[r²SCAN] CaMg3P6Rh7 in #166: theoretical band gap E_g = 0.00 eV